First-principles data

CF₃CH=CF₂(g) dissociating to CF₃CCF₂(g) and H(g), parent molecule: 1,1,3,3,3-pentafluoropropene by ωB97M-V//ωB97X-D3(BJ) (remark: not checked against measurements) -> 0 K bond dissociation energy 5.08 eV
H atom loss from gaseous RuH(CO) to form Ru(CO) by B2GP-PLYP-D3(BJ)//ωB97X-D3(BJ) (remark: not checked against measurements) -> 0 K bond dissociation energy 2.73 eV
Cl atom loss from gaseous WCl₃(OH) to form WCl₂(OH) by PBE0-D3(BJ)//ωB97X-D3(BJ) (remark: not checked against measurements) -> 0 K bond dissociation energy 3.77 eV
gas-phase dissociation IrCp(CO)(NH3) → Ir(CO)(NH3) + Cp by r²SCAN-D4//ωB97X-D3(BJ) (remark: not checked against measurements) -> 0 K bond dissociation energy 2.84 eV
gas-phase dissociation GeH2(NMe3) → GeH(NMe3) + H by r²SCAN-D4//ωB97X-D3(BJ) (remark: not checked against measurements) -> 0 K bond dissociation energy 2.94 eV
gas-phase dissociation Ta(NtBu) → Ta + NtBu by r²SCAN-D4//ωB97X-D3(BJ) (remark: not checked against measurements; an atom's spin-orbit lowering may be too small) -> 0 K bond dissociation energy 5.71 eV
Br atom loss from gaseous CrO₂Br₂ to form CrO₂Br by B2GP-PLYP-D3(BJ)//ωB97X-D3(BJ) (remark: not checked against measurements; the double hybrid and the other functionals disagree; spin-contaminated) -> 0 K bond dissociation energy 3.84 eV
O atom loss from gaseous RhOF₂ to form RhF₂ by r²SCAN-D4//ωB97X-D3(BJ) (remark: not checked against measurements) -> 0 K bond dissociation energy 3.79 eV